{"compound": "SnTi2Zn", "space_group": "P4/mmm, tetragonal", "system": "substitutional Al impurity at the Sn site, 1-in-8 replacement", "method": "r²SCAN", "mean density of states in a window of roughly ±0.4 eV centred on E_F [states/eV per atom]": 0.721}
{"compound": "ordered Au2Sn0.5Si0.25Ge0.25Sb", "space_group": "C2/m, monoclinic", "method": "r²SCAN", "mean density of states in a window of roughly ±0.4 eV centred on E_F [states/eV per atom]": 0.404, "ω_max(Γ) of the simulation cell [1/cm]": 201.2}
{"compound": "HfNb2VC4", "space_group": "I4/mmm", "system": "neutral Nb-on-Hf antisite, 32-atom cell", "method": "r²SCAN", "mean density of states in a window of roughly ±0.4 eV centred on E_F [states/eV per atom]": 0.420}
{"compound": "CGaTi2", "space_group": "R-3m, rhombohedral", "method": "v2-sregTM", "mean density of states in a window of roughly ±0.4 eV centred on E_F [states/eV per atom]": 0.387}
{"compound": "Au2GaSr5", "space_group": "Fmmm, orthorhombic", "method": "HSE06", "mean density of states in a window of roughly ±0.4 eV centred on E_F [states/eV per atom]": 0.612}
{"compound": "BiO6Ru3", "space_group": "R3, rhombohedral", "system": "neutral O vacancy (4-fold site), 30 atoms/cell", "method": "HISS", "mean density of states in a window of roughly ±0.4 eV centred on E_F [states/eV per atom]": 0.286}
{"compound": "BaCrS3", "space_group": "P63/mmc, hexagonal", "system": "substitutional Yb impurity at the Ba site, dopant: Yb, 25%", "method": "LDA", "remark": "4f moments left out", "mean density of states in a window of roughly ±0.4 eV centred on E_F [states/eV per atom]": 0.539, "spin polarization near the Fermi level [%]": 51.21, "net spin magnetization integrated over the cell [μ_B]": 7.41, "maximum spin magnetic moment on a single atom [μ_B]": 1.757}
{"compound": "AlCaGa2", "space_group": "Pnma, orthorhombic", "system": "neutral antisite Ca on the Ga sublattice (4-fold site), 32 atoms/cell", "method": "r²SCAN", "mean density of states in a window of roughly ±0.4 eV centred on E_F [states/eV per atom]": 0.249}
{"compound": "In6LaNi4", "space_group": "I-42m, tetragonal", "method": "HSE06", "mean density of states in a window of roughly ±0.4 eV centred on E_F [states/eV per atom]": 0.341}
{"compound": "Ge3O2Sc4Y2", "space_group": "I4/mmm, tetragonal", "method": "r2SCAN+rVV10", "mean density of states in a window of roughly ±0.4 eV centred on E_F [states/eV per atom]": 0.484}
{"compound": "PtSi2Zr2", "space_group": "C2/m, monoclinic", "system": "substitutional Hf impurity at the Zr site, 1-in-14 replacement", "method": "PBEsol", "remark": "doubtful: it relaxed to a cell whose proportions differ from the given one's by over 8%", "mean density of states in a window of roughly ±0.4 eV centred on E_F [states/eV per atom]": 0.541}
{"compound": "Hf3Si2", "space_group": "P4/mbm, tetragonal", "system": "substitutional Mo impurity at the Si site, 1-in-12 replacement", "method": "mBEEF", "mean density of states in a window of roughly ±0.4 eV centred on E_F [states/eV per atom]": 0.659}
{"compound": "Fe2O6SnTl", "space_group": "R3, rhombohedral", "system": "substitutional Ru impurity at the Fe site (site 2 of 2), 1-in-8 replacement", "method": "PBEsol", "mean density of states in a window of roughly ±0.4 eV centred on E_F [states/eV per atom]": 0.516, "spin polarization near the Fermi level [%]": -1.52, "net spin magnetization integrated over the cell [μ_B]": 3.518, "maximum spin magnetic moment on a single atom [μ_B]": 3.554}
{"compound": "CsCl-type CoSi", "system": "substitutional Nb impurity at the Co site, dopant: Nb, 12.5%", "method": "PBEsol", "mean density of states in a window of roughly ±0.4 eV centred on E_F [states/eV per atom]": 0.748, "spin polarization near the Fermi level [%]": -11.67}
{"compound": "CoCuTi2", "space_group": "Fm-3m, cubic", "system": "substitutional Ni impurity at the Cu site, 1-in-8 replacement", "method": "AM05", "mean density of states in a window of roughly ±0.4 eV centred on E_F [states/eV per atom]": 1.231}
{"compound": "hexagonal CW", "system": "substitutional Pb impurity at the W site, 1-in-18 replacement", "method": "MS-PBEl", "mean density of states in a window of roughly ±0.4 eV centred on E_F [states/eV per atom]": 0.195}
{"compound": "Sc2Pt4AlGe", "space_group": "Amm2", "method": "HSE06", "mean density of states in a window of roughly ±0.4 eV centred on E_F [states/eV per atom]": 0.226}
{"compound": "HfPd6Sc", "space_group": "P63/mmc, hexagonal", "method": "HSE06", "mean density of states in a window of roughly ±0.4 eV centred on E_F [states/eV per atom]": 0.221}
{"compound": "Ag6SrZn6", "space_group": "C2/m, monoclinic", "system": "neutral antisite Zn on the Ag sublattice (site 2 of 3), 26 atoms/cell", "method": "PBEsol", "mean density of states in a window of roughly ±0.4 eV centred on E_F [states/eV per atom]": 0.317}
{"compound": "ordered Ge3.5Si1.5C2", "space_group": "Cm, monoclinic", "system": "neutral Ge vacancy (site 3 of 7), 42 atoms/cell", "method": "r2SCAN+D3(BJ)", "mean density of states in a window of roughly ±0.4 eV centred on E_F [states/eV per atom]": 0.198}
{"compound": "GeSe4Sn2", "space_group": "C2/m, monoclinic", "method": "HSE06", "mean density of states in a window of roughly ±0.4 eV centred on E_F [states/eV per atom]": 0.305}
{"compound": "GdRu4Sn6", "space_group": "I-42m, tetragonal", "system": "substitutional Sb impurity at the Sn site (site 1 of 2), dopant: Sb, 16.7%", "method": "HSEsol", "remark": "doubtful: the average over energy may be far from the value at the Fermi level itself, and can even change the other way", "mean density of states in a window of roughly ±0.4 eV centred on E_F [states/eV per atom]": 0.104}
{"compound": "CsCl-type AgY", "system": "neutral Y vacancy, 32 atoms/cell", "method": "PBEsol", "mean density of states in a window of roughly ±0.4 eV centred on E_F [states/eV per atom]": 0.786}
{"compound": "Ba2BiMgO6", "space_group": "Fm-3m, cubic", "method": "r²SCAN", "mean density of states in a window of roughly ±0.4 eV centred on E_F [states/eV per atom]": 0.729}